Calculated properties

compound	case	method	remark	Co–V pair migration energy along [-101] (Cu sites) [eV]	Co–V pair migration energy along [1-21] (Cu sites) [eV]
cobalt interfacial diffusion at the coincidence-lattice interface of Cu(111) against N-terminated WC-type TaN(0001)	4:3 coincidence cell, rotation angle 30°, TaN strained by -0.6% and -0.6%	GGA-PBEsol	the same calculation in r2SCAN missed its lab check; an idealized interface	1.06	1.06